Calculated properties

silicon-rich hydrogenated amorphous silicon nitride (SiN:H) with 13% H (modelled as Si52N56H16), reaction Si-H + HBr → Si-Br + H2 of one molecule with one Si-H bond, lowest found in a search over such bonds
functional: rev-vdW-DF2 on r2SCAN+rVV10 geometries
remark: the same calculation in r2SCAN+rVV10 missed its lab check on reaction energies; the glass is a bond-switching model
reaction energy (from the free gas and the empty glass, with the by-product removed to the gas, negative if favourable): -1.39 eV

lone Hf adatom at a square-microfaceted A step on Os(0001)
functional: transition-state theory on r2SCAN+rVV10
remark: this method missed its lab check on barriers
rate per path of hopping on the terrace (25 °C): 180000 s⁻¹
rate per path of hopping on the terrace (100 °C): 4.7e+06 s⁻¹
rate per path of hopping on the terrace (250 °C): 1.9e+08 s⁻¹
rate per path of hopping on the terrace (400 °C): 1.5e+09 s⁻¹

gaseous Pt(C2Me2)(CO)2, name: (2-butyne)dicarbonylplatinum
functional: B2GP-PLYP-D3(BJ)//ωB97X-D3(BJ)
remark: not checked against measurements; more diffuse functions might bind the anion more; the ion is at best metastable
adiabatic electron affinity: 0.06 eV
anion vertical detachment energy: 0.09 eV

dissociation of adsorbed BF3 into adsorbed BF2 and F on Pt(111)
functional: optB88-vdW//rev-vdW-DF2
remark: the same calculation in rev-vdW-DF2 missed its lab check
activation barrier from the adsorbed reactant: 1.44 eV
energy of the transition state relative to the gas-phase reactant: 1.17 eV

W(110) (clean surface), In atom (in C2H6In; bonded to 2 C, and to 4 W of the surface) of the adsorbed product of the step InMe3 → InMe2* + Me*, coverage 0.88 per nm²
functional: r2SCAN ΔSCF on r2SCAN+rVV10 geometries
remark: its lab check passed, but had no case like this; its calibration, in a metal, may not carry over; the product may have lower forms
core-level In 3d5/2 binding energy (from the Fermi level, calibrated to one measured line): 443.42 eV

splitting of C2H5* into CH3* and CH2* on the NiAl(100) surface with aluminum as the outermost layer
functional: harmonic transition-state theory on rev-vdW-DF2
remark: this method missed its lab check on barriers
log10 of the forward rate constant in s⁻¹ (200 °C): -4.5
log10 of the forward rate constant in s⁻¹ (300 °C): -1.4
log10 of the forward rate constant in s⁻¹ (400 °C): 0.7
log10 of the backward rate constant in s⁻¹ (300 °C, per site at unit coverages): -7.6

HCOOH* dissociation to HCO* + OH* on Ir(211) with 1.6 acac/nm² preadsorbed, 1.82 nm² cell, acac: acetylacetonate
functional: optB88-vdW//rev-vdW-DF2
remark: not checked against measurements; the layer rearranges into a lower form than its reference; the layer has a lower arrangement that the search missed; the search may have missed a lower arrangement of the layer
reaction energy (each species adsorbed separately): -0.85 eV

the gas-phase ligand exchange TiH3Cl + AlH3 → TiH4 + AlH2Cl
functional: ωB97X-D3(BJ)
reaction entropy at 298 K and 1 bar: -1.7 J/(mol K)
zero-point contribution to the reaction enthalpy: -0.9 kJ/mol

the reaction O2* → 2 O* on Rh(211) precovered with 5.6 Cl per nm², 1.07 nm² cell
functional: RPBE//rev-vdW-DF2
remark: not checked against measurements; an adsorbed state may be short-lived
reaction energy (each species adsorbed separately): -1.45 eV

Cu diffusion along the Σ7 (21-30)[0001] symmetric tilt grain boundary in hcp Ru
functional: GGA-PBEsol
remark: the same calculation in r2SCAN missed its lab check
activation energy including any defect formation (along [0001]): 2.41 eV
activation energy including any defect formation (along [4-510]): 3.59 eV

gaseous GaCl(NH2)2, name: diamidochlorogallium
functional: G0W0@ωB97X-D3(BJ)//ωB97X-D3(BJ)
remark: not checked against measurements
binding energy of occupied level 2 (counted from the highest, with levels of like energy grouped): 10.5 eV
binding energy of occupied level 3 (counted from the highest, with levels of like energy grouped): 11.5 eV
binding energy of occupied level 4 (counted from the highest, with levels of like energy grouped): 11.8 eV
binding energy of occupied level 5 (counted from the highest, with levels of like energy grouped): 12.7 eV
binding energy of occupied level 6 (counted from the highest, with levels of like energy grouped): 13.6 eV
binding energy of occupied level 7 (counted from the highest, with levels of like energy grouped): 16.2 eV

gallium phosphide, Co_i, in the lowest form on its migration path
functional: GGA-PBEsol
remark: a rival form or path lies close; not checked against measurements
isotropic principal value of the elastic dipole (positive if it expands the crystal) (charge +1, Fermi level at the valence band top): 2.2 eV

amorphous multicomponent oxide with In, Ga and Zn cations in a mole ratio of 1:4:1, O atom (bonded to 1 In, 1 Ga and 2 Zn; 3.43 Å from the defect) at an O vacancy holding one H (charge +1; as H on metal; the missing O was bonded to 2 Ga; nearest metals Ga at 1.8 Å, Ga at 2.4 Å, Zn at 2.7 Å, Ga at 2.9 Å and Zn at 3.0 Å)
functional: HSE06 on r2SCAN geometries
remark: such values missed their lab check; a learned potential made the glass
quadrupole coupling C_Q of ¹⁷O: -2.06 MHz

magnesium oxide, Os_Mg, charge +2, spin 1, about D4h symmetry, nucleus: O with 1 Os at 2.05 Å and 5 Mg at 2.14 to 2.21 Å, 2.05 Å from the atom with the most spin, mean of 4 alike
functional: r2SCAN on HSE06 geometries
quadrupole coupling eQVzz/h of ¹⁷O: -4.45 MHz
net spin on the atom (in its Voronoi cell): 0.053 electrons

amorphous SiO2 with 4.1 OH/nm², band of the symmetric C-H stretch of CH3 bonded to N (one mode per cell) at the reacting site after the step (O)2Hf(NEtMe)2* + H2O → (O)2Hf(NEtMe)(OH)* + HNEtMe (earlier: Hf(NEtMe)4 binds at O-H and loses NEtMe as HNEtMe, then the grafted group loses NEtMe as HNEtMe to another O-H), 1.5 nm² cell
functional: r2SCAN+rVV10
remark: such values missed their lab check in r2SCAN+rVV10; one small patch, and a learned potential made the glass; the product may have lower forms
harmonic wavenumber: 2965 cm-1
anharmonic wavenumber (Morse estimate): 2830 cm-1
harmonic wavenumber with D in place of H: 2128 cm-1

Ta4N5 [I4/m], dissolved Re, rich limits set by the pure elements or spontaneous vacancies, ignoring other compounds
functional: r²SCAN
remark: not checked against measurements; this route is in doubt
equilibrium activation energy of diffusion as an interstitial, from its most stable site (Ta-rich): 4.98 eV
equilibrium activation energy of diffusion as an interstitial, from its most stable site (N-rich): 6.94 eV